## CoAuCu₂Sn₄ in P3m1, indium-for-tin substitution (next to 3 Co and 3 Cu), 25% In
WC results
density of states within about 0.4 eV of the Fermi energy: 0.531 states/eV per atom